RPBE//rev-vdW-DF2 run on reaction CHCHCHCHC* + O* → CCHCHCHC* + OH* on the Ru(10-15) surface (remark: not checked against measurements) finished: reaction energy (each species adsorbed separately) = -0.42 eV
optB88-vdW//rev-vdW-DF2 run on cyclo[C(CH2CH3)CH2CH2CHCHCH]* → cyclo[C(CH2CH3)CH2CHCHCHCH]* + H* on Mo(321) (remark: not checked against measurements) finished: reaction energy (each species adsorbed separately) = -0.50 eV